| Formula | Space group | Case | Method | Result |
|---|---|---|---|---|
| Zn3CdPb4As6Sb2 | P1, no. 1 | - | DFT-PBEsol | cell volume per atom 28.6 Å^3/atom |
| Ti4Ga3Al | Pmm2 | on the lattice of Zr4Ga3Al | PET-OMat-S (machine-learned potential) | G_VRH 22.53 GPa; Young's modulus (Voigt–Reuss–Hill average) 55.22 GPa; Poisson's ratio (Voigt–Reuss–Hill average) 0.225; aggregate compressional wave velocity V_P 3.749 km s⁻¹; transverse acoustic velocity v_T in polycrystalline form 2.232 km s⁻¹; Debye temperature (elastic) 272.7 K |
| TaTiW4 | C2/m, no. 12 | - | DFT-r2SCAN | cell volume per atom 16.3 Å^3/atom |
| Ag7Al | Fmmm, no. 69 | strained +4.5% in shear between [010] and [100] | DFT-PBEsol | electronic density of states near the Fermi level (within about 0.2 eV) 0.282 states/eV per atom; strain energy E_s 5.551 meV/atom; shearing stress 2.489 GPa |